With DFT-HSE06, we obtain for PbZn4SeTe4 [I4/mmm, No. 139] a computed band gap of 0.00 eV.
Calculations on CsRbAuBr [F-43m] (on the lattice of CsRbAuI) with DFT-HSE06 yield a computed band gap of 3.67 eV.
Calculations on K2GaF5 [P4/mmm] with DFT-PBEsol yield a computed band gap of 5.73 eV.
Calculations on Ba4Tl3InBi4 [Cm, No. 8] with DFT-HSE06 yield a computed band gap of 0.94 eV.
Calculations on c-Zr3N4 [I-43d, No. 220] (ε_biax = -2% in the (001) plane) with r2SCAN+SOC yield a computed band gap of 0.87 eV. In experiments on unstrained Zr3N4 (cubic (c-Zr3N4), I-43d), the band gap is 1.6 eV.
With HSE12, we obtain for NbS [P-6m2] a computed band gap of 0.00 eV.
Calculations on wurtzite AlN [P63mc] (+1% uniaxial strain along [0001]) with DD-r2SCANH yield a computed band gap of 6.67 eV. Measurements on unstrained AlN (P63mc) find a band gap of 6.0 eV (direct).
Calculations on CsLi2Sb [Pmmn] with DD-RSH-CAM yield a computed band gap of 1.77 eV.
Calculations on BaPbLu4O8 [Amm2, No. 38] (ε_biax = +3% in the (001) plane) with r2SCAN+rVV10+SOC yield a computed band gap of 3.03 eV.
Calculations on SrPt5 [P6/mmm] (-1.2% biaxial strain in the (10-10) plane) with WC yield a computed band gap of 0.00 eV.
Calculations on Cs2NaHgF6 [Fm-3m, No. 225] (at a pressure of 4 GPa) with DFT-HSE06 (remark: doubtful: a missing or small moment may come from starting with too little spin, or none) yield a computed band gap of 0.00 eV.
Calculations on Na2HgSe2 [I4/mmm, No. 139] with MN15 yield a computed band gap of 3.21 eV.
With DFT-r2SCAN, we obtain for Y2In2GaN5 [R-3m] (-0.75% biaxial strain in the (10-10) plane) a computed band gap of 1.70 eV.
Calculations on Fe2Co2PtNi [P4/mmm] with HSEsol yield a computed band gap of 0.00 eV.
With DFT-PBEsol, we obtain for HfRuAl2 [F-43m] (on the lattice of TiRuAl2) a computed band gap of 0.23 eV.
Calculations on GaAl5N6 [P31m, No. 157] with DFT-PBEsol yield a computed band gap of 3.72 eV.
Calculations on Cu3N [P6322] (on the lattice of Ni3N) with v2-sregTM yield a computed band gap of 0.00 eV. Measurements on unstrained Cu3N (phase not stated) find an optical gap of 1.48 eV (powder, direct gap, Cu second phase present).
With DFT-r2SCAN, we obtain for ZrSnO4 [C2/c, No. 15] a computed band gap of 3.99 eV.
With OFR2, we obtain for MgBe3S2Te2 [R3m, No. 160] a computed band gap of 0.83 eV.
Calculations on InAlO3 [R3m] (+1.5% uniaxial strain along [11-20], other dimensions held) with DFT-HSE06 yield a computed band gap of 3.77 eV.
Calculations on CaBiAsO6 [P312, No. 149] with DFT (LDA) yield a computed band gap of 1.68 eV.
Calculations on CrMoPd8 [P4/m, No. 83] with DFT-PBEsol (remark: not the ground state) yield a computed band gap of 0.00 eV.
With DFT-HSE06, we obtain for L12 FePt3 (remark: not the ground state) a computed band gap of 0.00 eV.
With B3LYP, we obtain for KRhTe2 [P-3m1, No. 164] a computed band gap of 1.45 eV.